formula  symmetry  system  functional  remark  result
LiZnP (lithium zinc phosphide)  -  thin film exposing the (110) face, about 8 Å thick, with Hg for the outermost Li  PBEsol+D3(BJ)  -  density of states within about 0.2 eV of the Fermi level 0.367 states/eV per atom
Nb2AsP (100) surface  Imm2  6.7 Å film  PBEsol  -  density of states within about 0.2 eV of the Fermi level 0.661 states/eV per atom
CuCoSi2 (100) surface  Pmn21  10.2 Å film  PBEsol  -  density of states within about 0.2 eV of the Fermi level 0.454 states/eV per atom
Sn2TaS3Se3  Cm  nanosheet, 2 layers  PBE+D3(BJ)  -  density of states within about 0.2 eV of the Fermi level 0.211 states/eV per atom
1T-Nb2CS2  P-3m1  sheet, 1 layer  PBE  doubtful: the k-mesh, or the interpolation on it, may be too coarse  density of states within about 0.2 eV of the Fermi level 0.244 states/eV per atom
CuAgCo2  Cm  -  r2SCAN  -  density of states within about 0.2 eV of the Fermi level 0.637 states/eV per atom; mean Fermi velocity 3.649 10⁵ m/s; spin polarisation near the Fermi level -57.90 %; largest spin moment on one atom 1.940 μB
TaAlCSi (11-20) surface  R3m  6.1 Å film  PBEsol  -  density of states within about 0.2 eV of the Fermi level 0.422 states/eV per atom
TiWO4 (010) surface  Cmmm  6.9 Å film  vdW-DF-C09  -  density of states within about 0.2 eV of the Fermi level 0.740 states/eV per atom